Computed values

| crystal | symmetry | case | expt. | theory | remark | static permittivity |
|---|---|---|---|---|---|---|
| ZnLiBO₃ | P1̄ | - | - | DFT (r2SCAN) | - | 10.4 |
| NbGaF₆ | Fm3̄m | - | - | DFT-PBEsol | - | 10.7 |
| CaIrO3-type magnesium metasilicate | - | - | MgSiO3 (phase not stated): static permittivity = 6 (ceramic, at 1 MHz) | r²SCAN+D4 | - | 13.7 |
| ordered In₀.₅Ga₀.₂₅Al₀.₂₅Sb₀.₂₅P₀.₇₅ | P1 | - | - | DFT (r2SCAN) | doubtful | 12.8 |
| ZnCdMgTeSe₂ | C2 | - | - | DFT (r2SCAN) | - | 9.2 |
| BaMgTl2Cl6 | R-3 | on the lattice of SrMgTl2Cl6 | - | DFT-PBEsol | - | 10.7 |
| Ga₂InYN₄ | I4̄ | -1.2% equibiaxial strain in (001) | - | DFT-PBEsol | - | 12.4 |
| SrLiP | P6̄m2 | - | - | GAM | doubtful | 27.5 |